Calculated properties

LDA gives MgHgTe2 (P-4m2) a HgTe–MgTe mixing energy (F-43m endmembers as reference) of 12.56 meV atom⁻¹.
revPBE0 predicts that ordered Mg0.25Hg0.75Te (P-43m) (remark: doubtful: it includes the strain energy of another functional's geometry) has a HgTe–MgTe mixing energy (F-43m endmembers as reference) of 6.307 meV atom⁻¹.